Simulation summary

MgScMoO4 (Imma, orthorhombic) by PBEsol -> density of electronic states g(E) within roughly 0.4 eV on either side of the Fermi level 0.373 states/eV per atom, Voigt–Reuss–Hill shear modulus 59.29 GPa, E_VRH 160.3 GPa, isotropic Poisson ratio (VRH) 0.352, longitudinal wave velocity of the polycrystalline aggregate 7.334 km/s, S-wave velocity of the polycrystalline material 3.505 km/s